First-principles data

an Y adatom on Au(111) was studied in r2SCAN+rVV10, where its distance to the nearest Au atom (at the easiest hop's saddle) equals 2.66 Å, its height above the clean surface's outermost atom (at the easiest hop's saddle) equals 1.94 Å, its Bader charge (at the easiest hop's saddle) equals 1.71 e and its magnitude of its Hirshfeld spin moment (at the easiest hop's saddle) equals 0.00 μB.